Calculated properties

r²SCAN gives the (010) surface of CoPdNi3 [Cm] (5.1 Å film) a mean NN distance of 2.375 angstrom, an extent of the slab's atomic coordinates along the surface normal of 4.007 angstrom and a separation of the closest pair of atoms of 2.327 angstrom. r2SCAN+rVV10 predicts that a neutral Ni vacancy defect (v_Ni) in Al₃Ni₂La [P6/mmm, no. 191] (54-atom cell) has a mean density of states in a window of roughly ±0.4 eV centred on E_F of 0.609 states/eV per atom. optB88-vdW gives substitutional K on the Sr site (K_Sr) in Ru₂SrBGe₂ [P4/mmm, no. 123] (1 in 4) (remark: doubtful: it includes the strain energy of another functional's geometry) a substitution energy E_sub of 1.49 eV. rev-vdW-DF2 gives the (101̄0) surface plane of Al₃Pd₄Zr [R3̄m, no. 166] (6.3 Å film) a mean density of states in a window of roughly ±0.2 eV centred on E_F of 0.565 states/eV per atom.